formula  space group  case  functional  remark  result
SrNi2(PO4)2  P-1  (01-1) facet, O-terminated, with O and O beneath  r²SCAN+U  -  atom-projected moment m of the Ni atoms closest to the surface 1.65 Bohr magnetons
RhSF  P3m1  missing F atom (V_{F}), at the allowed chemical potentials that minimize its formation energy  r²SCAN+rVV10 with HSE06 band edges  further charges may be stable  charge-state 0 formation energy (EF at the VB maximum) 1.35 eV
Zr3Ta2C5  R-3m  -  r²SCAN  -  cell volume per atom 12.2 Å3/atom
Hg2Ge2AsP3  C2  (20-1) surface, ending in Hg over P  r²SCAN  -  work function 3.45 eV